First-principles data

Ru_6 on clean monoclinic ZrO2(-111), lowest-energy geometry found, no chemical reaction with the support / PBEsol (remark: the same calculation in r2SCAN+rVV10 missed its lab check; rests on an intact structure that is metastable against reacting with the surface) / energy released per atom when isolated adatoms aggregate into the cluster (positive if exothermic) 1.77 eV / dissociation energy for loss of one atom as an isolated adatom 2.62 eV
hydroxylated MgO(111) bearing 13.1 bridging OH groups per nm², reaction O-Mg(C5H5)* + H2O → O-Mg(OH)* + CpH (co-reactant's ligand exchange; following O-H* + MgCp2 → O-Mg(C5H5)* + CpH; the grafted Mg is bonded to one O and two OH of the surface), cell cross-section 0.91 nm² parallel to the surface / transition-state theory on ωB97M-V//r²SCAN+rVV10 (remark: r2SCAN+rVV10 missed its lab check on barriers; a lower path may exist; the products lie above the transition state) / common logarithm of the rate constant in s⁻¹ for the adsorbed reactant to cross the barrier at 300 °C 4.4 / common logarithm of the rate constant in s⁻¹ for the adsorbed reactant to cross the barrier at 400 °C 5.7
bare TiN(100) surface, O atom (in C5H2F5O2; bonded to C, and to Ti of the surface; accepting an H bond from O) of reacted hexafluoroacetylacetone (enol) (split into C5H2F5O2 (on Ti) and F (on Ti)), adsorbed at a surface density of 0.86 × 10¹⁴ per cm² / RPBE ΔSCF on r²SCAN+rVV10 geometries (remark: not checked against measurements; other products may be lower) / core-level O 1s binding-energy shift (relative to O bonded to C in gaseous Hhfac, after adding the adsorbate-free surface's work function) -4.17 eV
amorphous InGaZnO4, Zn atom (bonded to 4 O; 3.18 Å from the defect) at interstitial H (charge +1; as a hydroxyl; nearest metals In at 2.5 Å, Ga at 2.5 Å, Zn at 2.5 Å, In at 2.5 Å and In at 3.0 Å) / r²SCAN (remark: not checked against measurements; a learned potential made the glass; without the cell's charged background, about 0.2 eV higher per unit of positive charge; with the core hole its sign may differ) / initial-state chemical shift of the Zn 1s binding energy from its mean in the defect-free film 0.16 eV / initial-state zinc 1s core-electron binding energy minus that of the same atom without the defect 0.12 eV
α-quartz silicon dioxide (P3_221, no. 154), complex of N at the O position and Al at the Si position, charge 0, spin 1, about C1 symmetry, nucleus: O with 2 Si at 1.59 to 1.63 Å, 2.72 Å from the atom with the most spin / r²SCAN on HSE06 geometries / nuclear quadrupole coupling constant of ¹⁷O -4.82 MHz / N↑ − N↓ in the atom's Voronoi cell 0.016 electrons
monoclinic gallia, In at the Ga position, 0 charge state, on the gallium site with 6 oxygen neighbors between 1.94 and 2.07 Å / r²SCAN / q_Bader(Ga) for one atom 3.4 Å from the defect center 1.91 e / q_Bader(O) for one atom 3.5 Å from the defect center -1.30 e / q_Bader(O) for one atom 3.6 Å from the defect center -1.30 e / q_Bader(Ga) for one atom 4.6 Å from the defect center 2.00 e
orthorhombic tritantalum pentanitride, Nb at the Ta position, occupying 8f with 6 N neighbours averaging 2.09 Å, pure elements as chemical-potential references / HSE06 (remark: a lower state may be missing; a hybrid suits this metal reservoir poorly; not checked against measurements) / formation energy with the Fermi level at midgap 0.52 eV / most stable charge state with the Fermi level at midgap 0.00 e / formation energy E_f of the defect with charge 0 for a Fermi level at the top of the valence band 0.52 eV
H at the Σ5 (001) twist GB in bcc Mo, A = 0.99 nm² per solute / RPBE (remark: only its sign in r2SCAN was checked against measurements) / effect of solute on work of separation, per solute atom, Rice-Wang (positive = cohesion-enhancing, negative = embrittling), without solute rearrangement to other surface sites -0.48 eV
V + Cd system (two neutral atoms in free space), lowest potential curve found, separated-atom asymptote set to zero / scalar-relativistic Hartree-Fock (remark: not checked against measurements) / interatomic potential energy U(r) at r = 2 Å 4.430 eV / interatomic potential energy U(r) at r = 2.2 Å 2.410 eV / interatomic potential energy U(r) at r = 2.4 Å 1.386 eV / interatomic potential energy U(r) at r = 2.6 Å 0.869 eV
clean TiC(100) with adsorbed NH3, molecular adsorption, coverage 0.82 nm⁻² / vdW-DF2 (remark: the same calculation in r2SCAN+rVV10 missed its lab check) / adsorption energy, negative when adsorption is favourable -0.78 eV
RhCl2(a) → RhCl(a) + Cl(a) on the Rh(111) surface with a preadsorbed oxygen density of 9.9 atoms/nm², 1.01 nm² of surface per periodic cell / rev-vdW-DF2 (remark: this method missed its lab check on clean surfaces' barriers; the layer rearranges into a higher form than its reference, and a lower one may exist; the barrier may be too high, as the path starts above the reactants' lowest state; the search may have missed a lower arrangement of the layer; no saddle, and the path may rise further) / maximum energy along the proposed reaction path, relative to the adsorbed reactant 0.55 eV / ΔE from the separately adsorbed products to the top of the proposed path 0.03 eV
amorphous In-Ga-Zn oxide (In:Ga:Zn = 3:1:1), In atom (with a share of the trapped electrons; neighbours O at 2.06, 2.27, 2.27 and 2.65 Å; nearest metal Ga at 2.91 Å; 3.59 Å from the defect) at interstitial H (charge -1; as a hydroxyl; nearest metals Ga at 2.4 Å, Zn at 2.7 Å, Ga at 2.8 Å, Zn at 2.8 Å and Zn at 3.0 Å) / LAK ΔSCF on r²SCAN geometries (remark: not checked against measurements; a learned potential made the glass; it may ionize in a larger cell; metals trap two of the electrons, and in HSE06 such forms are almost never as stable as charge +1; includes a lasting rearrangement of the glass; without the cell's charged background, about 0.2 eV higher per unit of positive charge) / In 3d XPS binding energy shift vs. the mean over In atoms in the defect-free film -0.79 eV